Simulation summary

Formula  Case  Functional  Breaking iridium–fluorine bond distance [Å]  MBO of the breaking Ir–F bond  Breaking hydrogen–sulfur bond distance [Å]  MBO of the breaking H–S bond  Bond-forming Ir···S distance [Å]  Forming-bond Ir-S Mayer BO
the transition state of the gas-phase protolysis IrF6 + CH3SH → Ir(CH3S)F5 + HF  doublet path  ωB97X-D3(BJ)  2.09  0.48  1.52  0.62  2.38  0.85